| crystal | system | functional | remark | harmonic frequency [cm-1] |
|---|---|---|---|---|
| SiO₂ (amorphous, surface OH: 4.1 nm⁻²) | band of the bend of OH bonded to Si (mixed with the Si-O stretch of O bonded to Hf and Si; Si-O stretch of OH bonded to Si; the higher in wavenumber of 2 such; one mode per cell) at the reacting site after the step O-H* + (O)2Hf(C5H5)(NMe2)* → (O)3Hf(C5H5)* + HNMe2 (earlier: HfCp(NMe2)3 binds at O-H and loses NMe2 as HNMe2, then the grafted group loses NMe2 as HNMe2 to another O-H), 1.5 nm² cell | r²SCAN+rVV10 | such values missed their lab check in r2SCAN+rVV10; one small patch, and a learned potential made the glass; the product may have lower forms | 1012 |